{"compound": "glassy InGaZnO4", "system": "In atom (bonded to 6 O; 3.52 Å from the defect) at interstitial H (charge -1; as H on metal; nearest metals Zn at 1.7 Å, Zn at 1.7 Å, Ga at 2.2 Å, In at 2.8 Å and In at 3.0 Å)", "method": "DFT (r2SCAN)", "remark": "not checked against measurements; a learned potential made the glass; usually not the lowest form at this charge; without the cell's charged background, about 0.2 eV higher per unit of positive charge; with the core hole its sign may differ", "initial-state In 1s core-level binding energy shift relative to the In average in the defect-free film [eV]": -0.34, "In 1s binding energy shift in the initial-state approximation, relative to the same atom without the defect [eV]": -0.23}
{"compound": "molybdenum (110) surface with adsorbed CHC", "system": "1.12 nm² cell", "method": "rev-vdW-DF2", "electron work function at a surface coverage of 0.9 nm⁻² [eV]": 4.76, "average QTAIM (Bader) charge per adsorbate at 0.9 nm⁻² [e]": -1.32, "electron work function at a surface coverage of 1.8 nm⁻² [eV]": 4.68, "average QTAIM (Bader) charge per adsorbate at 1.8 nm⁻² [e]": -1.33, "electron work function at a surface coverage of 2.7 nm⁻² [eV]": 4.58, "average QTAIM (Bader) charge per adsorbate at 2.7 nm⁻² [e]": -1.32}
{"compound": "carbon (C)", "space_group": "Fd-3m", "system": "Si substitutional complexed with H at an interstitial site (Si(C)–H(i)), charge -1, C3v symmetry", "method": "PBEsol at r2SCAN's lattice", "bond length r(H–Si) in the defect centre [angstrom]": 1.413}
{"compound": "one fluorine atom incorporated in delta-phase Ni2Si at the silicon lattice site 3.1 Å below the (100) surface terminated by nickel", "system": "axes b < a < c", "method": "r2SCAN+rVV10 on rescaled rev-vdW-DF2 geometries", "remark": "the same calculation in rev-vdW-DF2 missed its lab check on pure metals", "E_segr from a like site at 3.5 Å depth to this site (negative if exothermic) [eV]": 0.19}
{"compound": "amorphous oxide with a metal composition of In:Ga:Zn = 1:1:2", "system": "O atom (bonded to 1 In, 1 Ga and 2 Zn; 2.98 Å from the defect) at interstitial H (charge -1; as H on metal; nearest metals Ga at 1.6 Å, Zn at 2.1 Å, Zn at 3.0 Å, In at 3.2 Å and Zn at 3.3 Å)", "method": "DFT (r2SCAN)", "remark": "such values missed their lab check; a learned potential made the glass; usually not the lowest form at this charge; includes a lasting rearrangement of the glass", "C_Q(¹⁷O) [MHz]": 2.41, "EFG asymmetry parameter η": 0.41}
{"compound": "gas-phase reaction BH2(CF3) → BH + CHF3", "method": "transition-state theory on CCSD(T)//PBE0-D3(BJ)", "remark": "not checked against measurements", "log10 of the high-pressure-limit unimolecular rate constant k∞ in s⁻¹ at 200 °C": -30.1, "log10 of the high-pressure-limit unimolecular rate constant k∞ in s⁻¹ at 300 °C": -22.5, "log10 of the high-pressure-limit unimolecular rate constant k∞ in s⁻¹ at 400 °C": -17.1}
{"compound": "Y(EtCp)3 adsorbed on hydroxylated α-Al2O3(0001), with 15.3 bridging OH per nm²", "system": "coverage 0.73 per nm², intact", "method": "RPBE-D3//r2SCAN+rVV10", "remark": "not checked against measurements", "ΔE_ads (negative means binding) [eV]": -1.14}
{"compound": "dissociation of adsorbed Ru(CH3C(CH)C(CH2)CH3) into Ru* and CH3C(CH)C(CH2)CH3* on Ru(10-11)", "method": "rev-vdW-DF2", "remark": "this method missed its lab check", "ETS − EIS, with the adsorbed reactant as initial state [eV]": 0.36}
{"compound": "bixbyite diindium trioxide", "system": "Sn atom occupying an In lattice site (SnIn), in its lowest form at each charge", "method": "DD-r2SCAN", "remark": "not checked against measurements", "trace of the relaxation volume tensor for q = +1, EF at the VBM [Å³]": -2.0, "defect relaxation volume in charge state +1 at EF = E_CBM [Å³]": 3.7, "dΔE_f/dε for (001) in-plane biaxial strain (positive in tension), q = +1, εF = 0 at the VBM [meV/%]": 23, "minimum ∂E_form/∂ε over orientations, uniaxial tension along [110] with lateral relaxation, charge state +1, Fermi level at Ev [meV/%]": 0, "max. dE_f/dε over orientations (uniaxial stress ∥ [110], tensile ε > 0, q = +1, EF = E_VBM) [meV/%]": 16}
{"compound": "tungsten aluminium boride MAB phase", "system": "averaged over orientations, single crystal with fully diffuse surfaces", "method": "r2SCAN + a Boltzmann size-effect model", "remark": "not checked against measurements; its bulk resistivity comes from a calculation that missed its lab check", "resistivity of a 5 nm wide square wire at 295 K [uOhm cm]": 97.7, "resistivity of a 10 nm wide square wire at 295 K [uOhm cm]": 63.6, "resistivity of a 20 nm wide square wire at 295 K [uOhm cm]": 46.2, "resistivity of a 50 nm wide square wire at 295 K [uOhm cm]": 35.9}
{"compound": "the reaction cyclo[CCCH2CH2CHCHCH2CH]* + O* → cyclo[CCCH2CHCHCHCH2CH]* + OH* on Rh(211)", "method": "harmonic transition-state theory on r2SCAN+rVV10//rev-vdW-DF2", "remark": "the same calculation in rev-vdW-DF2 missed its lab check on barriers; the slab's lower magnetic state isn't used", "lg(kf/s⁻¹) at 200 °C, site-normalised, unit coverages": -1.6, "lg(kf/s⁻¹) at 300 °C, site-normalised, unit coverages": 1.0, "lg(kf/s⁻¹) at 400 °C, site-normalised, unit coverages": 2.8, "log10 of the reverse rate coefficient in s⁻¹ per surface site at 300 °C, for unit coverages of the reacting species": -1.4}
{"compound": "gas-phase ion-pair formation e⁻ + TaCl4(dmae) → TaCl4⁻ + dmae⁺ (rearranged) + e⁻", "system": "dmae: 2-dimethylaminoethoxo", "method": "ωB97M-V//ωB97X-D3(BJ)", "remark": "not checked against measurements; a ground state's spin is unsure", "thermochemical threshold at 0 K [eV]": 7.81}
{"compound": "vacant O site in amorphous In–Zn oxide (In:Zn = 1:5)", "method": "DD-PBE0", "remark": "a learned potential made the glass; not checked against measurements", "standard deviation over sites of the lowest single-hop vacancy migration barrier, charge +2 [eV]": 0.36}
{"compound": "NiSi growth on Ni/Si-terminated NiSi(111) by thermal ALD with sequential pulses of Ni(iPr2DAD)2 and SiH2Cl2", "system": "doses: 10 Pa for 2 s then 100 Pa for 10 s, with 5 s purges, iPr-dad: 1,4-diisopropyl-1,4-diazabutadiene", "method": "a mean-field microkinetic model on r2SCAN+rVV10//rev-vdW-DF2 (worse than guessing on published processes)", "remark": "this model missed its lab check; growth from the precursor alone may be false; the model has no sink for the precursor's carbon, so any that stays limits growth; some by-products' volatility is assumed; no growth of NiSi, with solid Si3N4 favoured; that may be false, as this functional puts deposition too far uphill", "net growth per cycle of nickel at a deposition temperature of 200 °C [atoms/nm²]": 0.00, "net growth per cycle of silicon at a deposition temperature of 200 °C [atoms/nm²]": 0.00}
{"compound": "a-InGaO (In:Ga = 2:1)", "system": "In atom (bonded to 5 O; 2.88 Å from the defect) at interstitial H (charge +1; as a hydroxyl; nearest metals In at 2.6 Å, In at 2.6 Å, In at 2.9 Å, In at 3.2 Å and Ga at 3.4 Å)", "method": "LAK on r2SCAN geometries", "remark": "such values missed their lab check, which had only other elements; a learned potential made the glass", "C_Q (e²qQ/h) of ¹¹⁵In [MHz]": -408}
{"compound": "gaseous CH2NCH2", "method": "ωB97M-V//ωB97X-D3(BJ)", "remark": "not checked against measurements", "IE_ad [eV]": 6.80}